First-principles data

formula & case & functional & remark & mean adsorption energy per F atom (F taken from gaseous HF minus ½ H2, negative if exothermic) [eV] \\
\hline
layer of atomic F on the Si-terminated CoSi2(111) surface & fluorine coverage 10.1 nm⁻² & r²SCAN+rVV10 on rescaled rev-vdW-DF2 geometries & the same calculation in rev-vdW-DF2 missed its lab check on pure metals; the thin clean slab is slightly more stable with its upper planes slid & -1.30 \\